First-principles data

GGA-PBEsol run on Ti diffusion along the coincidence interface of Mo(110) with Si-terminated 3C-SiC(111), matched at 6:5 surface cells, rotated by 19.5°, SiC strained by 2.3% and 0.2% (remark: the same calculation in r2SCAN missed its lab check; an idealized interface; may depend on the cell's width) finished: activation energy for migration of the Ti interstitial or interstitialcy along [-111] = 1.05 eV, activation energy for migration of the Ti interstitial or interstitialcy along [1-12] = 1.05 eV